Calculated properties

compound  system  functional  remark  result
bare (0001) face of ruthenium  bis(ethylcyclopentadienyl)ruthenium adsorbed on a full inhibitor layer of hexanethiol (bound by HexSH → C6H13S* + ½ H2; 5.7 per nm²), less one molecule per cell,, 1.57 nm² cell  transition-state theory on r2SCAN+rVV10  not checked against measurements; with estimated vibrations  log10 of the rate constant of molecular desorption in s⁻¹ (150 °C) 11.9
bare (110) face of tungsten  H2 adsorbed on a full inhibitor layer of 1,3-dimethylimidazol-2-ylidene (bound by IMe → C5H7N2* + ½ H2; 3.4 per nm²), 1.48 nm² cell  transition-state theory on optB88-vdW//r2SCAN+rVV10  r2SCAN+rVV10 missed its lab check on layers' densities and losses  log10 of the rate constant of molecular desorption in s⁻¹ (150 °C) 12.4; log10 of the rate constant of molecular desorption in s⁻¹ (250 °C) 12.4; log10 of the rate constant of molecular desorption in s⁻¹ (350 °C) 12.4; log10 of the rate constant of molecular desorption in s⁻¹ (450 °C) 12.3
bare (111) face of copper  tricarbonyl(1,3-cyclohexadiene)ruthenium adsorbed on a full inhibitor layer of aniline (bound by aniline → C6H6N* + ½ H2; 5.4 per nm²), 1.48 nm² cell  transition-state theory on optB88-vdW//r2SCAN+rVV10  not checked against measurements; with estimated vibrations  log10 of the rate constant of molecular desorption in s⁻¹ (150 °C) 12.4
w-CoO(0001) with a bridging OH density of 5.7 × 10¹⁴ cm⁻² (Co native oxide model)  H2O adsorbed on a full inhibitor layer of (dimethylamino)trimethylsilane (bound by SiMe3(NMe2) + H* → SiC3H9* + C2H7N; 2.8 per nm²), 1.40 nm² cell  transition-state theory on optB88-vdW//r2SCAN+rVV10  r2SCAN+rVV10 missed its lab check on layers' densities and losses; includes a rearrangement of the surface; this method nearly closes the oxide's gap  log10 of the rate constant of molecular desorption in s⁻¹ (150 °C) 12.2
Si0.5Ge0.5(100)-2×1 surface with one hydrogen atom bonded to each end of every dimer  SiCl4 adsorbed, 1.22 nm² cell  transition-state theory on optB88-vdW//r2SCAN+rVV10  not checked against measurements; one random arrangement of the alloy  log10 of the rate constant of molecular desorption in s⁻¹ (150 °C) 11.8; log10 of the rate constant of molecular desorption in s⁻¹ (250 °C) 12.5; log10 of the rate constant of molecular desorption in s⁻¹ (350 °C) 13.0
amorphous SiO2 with 4.1 OH per 100 Å² of surface  bis(N,N'-diisopropylacetamidinato)cobalt adsorbed on a full inhibitor layer of (dimethylamino)trimethylsilane (bound by SiMe3(NMe2) + H* → SiC3H9* + C2H7N; 2.8 per nm²), less one molecule per cell,, 1.45 nm² cell  transition-state theory on ωB97M-V//r2SCAN+rVV10  not checked against measurements; one patch of a glass that a learned potential made; the slab has a lower form; with estimated vibrations  log10 of the rate constant of molecular desorption in s⁻¹ (150 °C) 10.2; log10 of the rate constant of molecular desorption in s⁻¹ (250 °C) 12.1
amorphous HfO2 with 6.7 OH per 100 Å² of surface  tetrakis(dimethylamido)hafnium adsorbed on a full inhibitor layer of isopropanol (bound by iPrOH + OH* → C3H7O* + H2O; 5.0 per nm²), less one molecule per cell,, 1.19 nm² cell  transition-state theory on r2SCAN+rVV10  not checked against measurements; one patch of a glass that a learned potential made; with estimated vibrations  log10 of the rate constant of molecular desorption in s⁻¹ (150 °C) 11.8
bare TiN(100)  (1,3-cyclohexadiene)(p-cymene)ruthenium adsorbed on a full inhibitor layer of butanethiol (bound by BuSH → C4H9S* + ½ H2; 5.6 per nm²), less one molecule per cell,, 1.78 nm² cell  transition-state theory on optB88-vdW//r2SCAN+rVV10  not checked against measurements; the reference layer relaxed to a lower form; with estimated vibrations  log10 of the rate constant of molecular desorption in s⁻¹ (150 °C) 9.0; log10 of the rate constant of molecular desorption in s⁻¹ (250 °C) 11.0; log10 of the rate constant of molecular desorption in s⁻¹ (350 °C) 12.2
Cl-terminated Si(100)-(2×1), one Cl per surface dimer atom  MoCl5 adsorbed, 1.18 nm² cell  transition-state theory on HSE06-D3(BJ)//r2SCAN+rVV10  not checked against measurements  log10 of the rate constant of molecular desorption in s⁻¹ (150 °C) 11.7; log10 of the rate constant of molecular desorption in s⁻¹ (250 °C) 12.6
a-Si3N4 with an areal density of 4.3 per nm² for NH2 and 4.3 per nm² for NH  tetrakis(dimethylamido)hafnium adsorbed on a full inhibitor layer of octylphosphonic acid (bound by OctPO3H2 + NH2* → PC8H18O3* + NH3; 4.3 per nm²), less one molecule per cell,, 1.16 nm² cell  transition-state theory on r2SCAN+rVV10  not checked against measurements; one patch of a glass that a learned potential made; the reference layer relaxed to a lower form; the slab has a lower form; with estimated vibrations  log10 of the rate constant of molecular desorption in s⁻¹ (150 °C) 12.5
bare Mo(110)  tricarbonyl(trimethylenemethane)ruthenium adsorbed on a full inhibitor layer of ethanol (bound by EtOH → C2H5O* + ½ H2; 5.9 per nm²), less one molecule per cell,, 1.54 nm² cell  transition-state theory on r2SCAN+rVV10  not checked against measurements; it binds more strongly between the inhibitors; the reference layer relaxed to a lower form; with estimated vibrations  log10 of the rate constant of molecular desorption in s⁻¹ (150 °C) 12.8